Simulation summary

We ran ωB97M-V//r²SCAN+rVV10 with a CCSD(T) cluster correction on the etch step (*O)2Si(OH)2 + HF(g) + HF(g) → (*O)SiF(OH)2 + *OH + HF(g) (HF breaking the Si-O back bond, with a second HF as the proton's relay) on a-SiO2, surface OH number density = 4.1 per nm² (site with one Si atom initially bonded to four O atoms (1.60, 1.63, 1.64, 1.64 Å), 1.45 nm² surface cell) (remark: not checked against measurements; a better way to the gas may need less; one patch of a glass that a learned potential made; one site of one small amorphous model; the surface is metastable, as it has a lower form) and found that its reaction energy of the product desorption step is 0.25 eV. We ran r²SCAN+rVV10 on the etch step *Zn + *OH + HI(g) → *Zn-I + H2O(g) (HI turning OH into H2O) on hydroxylated wurtzite ZnO(0001) slab with 5.6 bridging OH per square nanometre (A_cell = 1.08 nm²) (remark: not checked against measurements; a better way to the gas may need less; the polar slab has an unscreened field) and found that its energy required to desorb the volatile reaction product is 1.16 eV.